Simulation summary

formula  symmetry  case  method  remark  result
the reaction Rh(hfac)(CO)2* + H* → Rh(CO)2* + Hhfac* on Rh(111)  -  Hhfac: hexafluoroacetylacetone (enol), hfac: hexafluoroacetylacetonate  harmonic transition-state theory on RPBE//rev-vdW-DF2  a ligand is bound by another atom than usual; the saddle is only one stage's, and another may be higher; DFT didn't follow the whole path  log10 of the reverse rate coefficient in s⁻¹ per surface site at 300 °C, for unit coverages of the reacting species 7.7
AlRh  Pm-3m  vacancy-mediated cadmium diffusion, on Rh's site, paired with a vacancy of Rh  PBEsol on r2SCAN geometries  not checked against measurements; may not be converged with the cell's size  solute–vacancy binding enthalpy at 0 K (positive when the pair is bound) 0.23 eV
a bilayer of ZrSSe (Se-Zr-S from the bottom) on ZrSSe (S-Zr-Se from the bottom) in AbC AcB stacking  -  sites lettered from the bottom, anions in capitals  r2SCAN+rVV10  not checked against measurements  vdW gap d_vdW (atomic plane to atomic plane) 3.168 Å; potential step (top vacuum minus bottom vacuum) 71.2 mV; interlayer shear phonon frequency with the layers treated as rigid 15.2 cm⁻¹; layer-breathing phonon frequency with the layers treated as rigid 33.9 cm⁻¹; ⟨φ⟩_top − ⟨φ⟩_bottom (layer averages of the electrostatic potential at the atoms) 60.1 mV; areal density of electrons transferred from the bottom to the top layer -1.67 ×10¹² cm⁻²
the reaction Cu(hfac)(vtms)(g) → SiO2(s) + Cu(s) + 33/4 C(s) + 7/4 CH4(g) + 6 HF(g)  -  hfac: hexafluoroacetylacetonate, vtms: vinyltrimethylsilane, SiC5H12  RPBE//rev-vdW-DF2  this method missed its lab check, putting depositions too far uphill  reaction energy (electronic) -7.66 eV; reaction free energy ΔG(T = 200 °C, p_i = 1 bar for each gas) -11.83 eV; reaction free energy ΔG(T = 300 °C, p_i = 1 bar for each gas) -12.64 eV; reaction free energy ΔG(T = 400 °C, p_i = 1 bar for each gas) -13.43 eV
rutile TiO2  P42/mnm  Au on Ti's site, net spin 1 μB at charge 0 and 0 μB at charge -1, in a metastable form at charge 0 and -1  DFT-r2SCAN  one charge is never the lowest (negative U); depends on the cell's size; a lower state was found; such barriers missed their lab check, and real ones can be far lower  classical electron-capture energy barrier from the crossing of the configuration-coordinate curves, initial charge 0 0.07 eV; E_b (Marcus), electron capture, q = 0 0.04 eV
protolytic elimination of HCl from RhHCl2 + H2 to form RhH2Cl in the gas phase  -  -  PBE0-D3(BJ)//ωB97X-D3(BJ)  the same calculation in ωB97M-V missed its lab check on transition metals' reaction enthalpies  enthalpy change of the reaction at 298 K 22.7 kJ/mol
Si3H8 adsorbed on Ni-terminated δ-Ni2Si(100) (axes b < a < c) precovered with 2.9 PF3 per nm²  -  1.05 nm² cell  rev-vdW-DF2  the layer rearranges into a higher form than its reference, and a lower one may exist; an adsorbate has partly split; it may split as it lands  shortest interfacial Si–Ni bond, adsorbate Si to surface Ni 2.29 Å; nearest-neighbor distance from adsorbate Si to surface Si 2.88 Å; shortest interfacial H–Ni bond, adsorbate H to surface Ni 1.56 Å; longest Si–H bond in the adsorbed species 1.74 Å; longest Si–Si bond in the adsorbed species 2.85 Å
the aqueous oxidation of the Ge-H bond of GeH3-H by H2O2 with HF  -  3 further explicit waters, etchant at 1 mol/L, its parts already together, one-step oxidation  LC-ωPBE-D3(BJ)/SMD//B3LYP-D4  this method missed its lab check  Gibbs free energy of association of the separated reactants into the reactant complex at 25 °C 21.3 kJ/mol; transition-state free energy relative to infinitely separated reactants at 25 °C (Ge–O and H–O bonds form as Ge–H and O–O bonds break) 173.7 kJ/mol; relative free energy of the product complex (PC) at 25 °C, with the sum of the isolated reactants set to zero -348.1 kJ/mol
germanium at the coincidence-lattice interface of molybdenum (110) with the (0001) face of β-phase Si3N4  -  one solute atom per 1.05 nm², matched at 15:2 surface cells, rotated by 19.5°, Si3N4 strained by 3.6% and 1.5%  DFT-r2SCAN  not checked against measurements; an idealized interface, with no sites tried inside the Si3N4; the fracture surfaces are metastable  fracture-surface segregation energy of a solute in Mo, from a bulk substitutional site to the Mo fracture surface, negative if bound -1.79 eV
Si0.5Ge0.5(100)-p(2×2) buckled dimers + 1.6 O/nm² (adsorbed on the bare surface)  -  reaction 1/2 O2(g) → O(surface), 1.23 nm² cell  RPBE//r2SCAN+rVV10  r2SCAN+rVV10 missed its lab check on metals; a rebuilt layer, which a real surface needn't reach; one random arrangement of the alloy  mean energy change of the reaction on going from zero to this coverage -3.18 eV; mean energy change of the reaction on going from 0.8 nm⁻² to this coverage -3.15 eV
sphalerite (SZn)  -  boron interstitial defect (B_{i}), in the lowest form on its migration path  DFT-r2SCAN  a rival form or path lies close; not checked against measurements  relaxation volume ΔV_rel of the -1 charge state, Fermi energy at the valence band edge 17.9 Å3; V_rel (q = -1, E_F = CBM) 8.5 Å3
corundum (Al2O3)  -  indium atom occupying an aluminum lattice site (InAl), in its lowest form at each charge  DFT-r2SCAN  not checked against measurements  lowest eigenvalue of the elastic dipole tensor in charge state 0 (positive for lattice expansion) 13.8 eV; intermediate eigenvalue of the elastic dipole tensor in charge state 0 (positive for lattice expansion) 17.8 eV; largest principal value of the elastic dipole tensor in charge state 0 (positive for lattice expansion) 17.8 eV
amorphous In-Ga-Zn-O (In:Ga:Zn = 5:1:3)  -  O atom (bonded to 4 In; 2.97 Å from the defect) at an O vacancy holding one H (charge -1; as H on metal; the missing O was bonded to 3 In and 1 Zn; nearest metals In at 1.6 Å, In at 2.0 Å, Zn at 2.1 Å, In at 2.7 Å and In at 3.4 Å)  DFT-r2SCAN  such values missed their lab check; a learned potential made the glass; it may ionize in a larger cell; metals trap two of the electrons, and in HSE06 such forms are almost never as stable as charge +1  C_Q(¹⁷O) 2.91 MHz; EFG asymmetry parameter η 0.23
V_N near the interfaces of Si3N4 on polar-terminated GaN  -  0.8 Å into the GaN from interface 2, the N face, (000-1), of GaN against Si3N4, at a site bonded to 3 Ga + 1 Si  TASK  one site in one model; a metastable level in HSE06; not converged with the cell's size; the same calculation in HSE06 missed its lab check  (0/-1) charge transition level above the VBM of GaN 1.80 eV
organosilicate glass (SiCOH) with 25% of its bridges as Si-CH2-Si (Si32C16O48H32 model)  -  reaction Si-O + CH3OH → Si-OCH3 + H-O of one molecule with one Si-O bond, at one 1.64 Å bond picked for a low product, with the attacked Si bonded to 3 O and 1 C, and the leaving O to 2 Si at an angle of 135° to the bond, at the transition state  r2SCAN+rVV10  the glass is a bond-switching model  Bader atomic charge Q of the attacked silicon centre 3.13 e; Bader effective charge of the departing O atom -1.54 e; atoms-in-molecules (AIM) net charge of the molecule's oxygen -1.31 e; Bader charge q(H) of the transferred atom 0.65 e
Si2H6/fluorinated β-Ga2O3(010) (F_t 2.9 nm⁻², F_br 8.7 nm⁻²)  -  coverage 0.73 per nm², intact  r2SCAN+rVV10  the surface is metastable, as it has a lower form; at best metastable, as a reacted form is lower in r2SCAN+rVV10  vacuum level shift upon adsorption -0.71 eV
4H-CSi  P6_3mc  scandium–vacancy defect pair (ScSi–VC), 4H polytype, charge +1, on the C site with 4 Si at 1.88 to 1.90 Å and the Si site with 4 C at 1.88 to 1.89 Å, atom: Sc with 4 C at 2.12 to 2.90 Å, part of the defect  r2SCAN ΔSCF  such values missed their lab check, which had only other elements  Sc 2p binding energy minus that of scandium substituting for silicon in charge state -1 1.63 eV; initial-state contribution to the Sc 2p core-level shift relative to substitutional Sc on the Si site in charge state -1 1.84 eV; final-state contribution to the Sc 2p core-level shift relative to Sc on the Si site in charge state -1 -0.21 eV
AlMo3  Pm-3n  unsupported Ø 0.81 nm nanowire with [110] axial orientation, made, 24 atoms per repeat, as Al6Mo18  DFT-r2SCAN  -  bond deficit of the ideal cut normalised to the bulk bond count (r_cut = 3.32 Å) 34 %; fraction of undercoordinated atoms in the ideal bulk-cut structure 88 %
acid dissociation [La(NO3)(H2O)7]²⁺ ⇌ [La(NO3)(OH)(H2O)6]⁺ + H⁺ in water  -  ligand, in any protonation state: nitrate  r2SCAN-D4/SMD//B3LYP-D4 with no outer waters and a literature proton hydration energy  the same calculation in ωB97M-V/SMD missed its lab check; the method's mean absolute error on like measurements is 4.0 log units  negative base-10 logarithm of the acid dissociation constant at 25 °C 11.4
SiO2 on Si3N4  -  added Al atom (bonded to 4 N at 1.77 to 2.05 Å; 1.4 Å into the amorphous Si3N4 from the interface) at a Si dangling bond (backed by three N) with Al in place of the Si (charge +2; 1.4 Å into the amorphous Si3N4 from the interface) in a stack  PBEsol ΔSCF on HSE06 geometries  atoms' shifts narrowly missed their lab check; one small model of the interface; atoms move off their sites  XPS binding energy of Al 2p from the valence-band edge of amorphous Si3N4, with single-line calibration to experiment 75.72 eV
amorphous InGaZnO4 quenched at 3 K/ps  -  O atom (bonded to 1 In, 1 Ga and 2 Zn; to 1 In and 3 Zn without the defect; 2.91 Å from the defect) at an O vacancy with one H 2.1 Å away (charge -1; as H on metal; the missing O was bonded to 2 In, 1 Ga and 1 Zn; the metals nearest to the vacant site are In at 1.3 Å, In at 2.1 Å, Ga at 2.3 Å, Zn at 2.7 Å and Ga at 3.4 Å)  DFT-r2SCAN  not checked against measurements; a learned potential made the glass; metals trap two of the electrons, and in HSE06 such forms are almost never as stable as charge +1; without the cell's charged background, about 0.2 eV higher per unit of positive charge; with the core hole its sign may differ  initial-state ΔBE(O 1s) vs. the O mean in the defect-free film -0.16 eV; initial-state O 1s core-level shift (CLS) from the same atom's binding energy in the pristine structure 0.04 eV
amorphous In-Ga-Zn oxide (In:Ga:Zn = 1:1:2)  -  Zn atom (bonded to 5 O at 1.97 to 2.18 Å), defect-free, quenched sample 7  HSE06 on r2SCAN geometries  such values missed their lab check; a learned potential made the glass  QCC C_Q for Zn-67 19.0 MHz
solid C9H20BN (SMILES [BH3-][N+]12CCCCC1CCCC2)  -  molecular crystal, space group Pnma, 4 formula units per primitive cell  rev-vdW-DF2  this method missed its lab check on differences between like compounds; this functional's sublimation energies depend on the pseudopotentials  static sublimation energy without vibrational contributions 98.8 kJ/mol; subl. enthalpy (298 K) 93.7 kJ/mol; ΔE (crystal → unrelaxed gas-phase molecules) 100.1 kJ/mol; molecular relaxation energy (gas-phase minimum minus isolated molecule at its crystal geometry) -1.3 kJ/mol
monoclinic O2Zr  P2_1/c  germanium–titanium defect pair (GeZr–TiZr), charge -2, atom: O with 1 Ti at 1.85 Å, 1 Ge at 2.02 Å and 1 Zr at 2.18 Å, 1.9 Å from the defect  DFT-r2SCAN  -  ground-state Bader charge of O -1.20 e; defect-induced change in the Bader charge on oxygen 0.10 e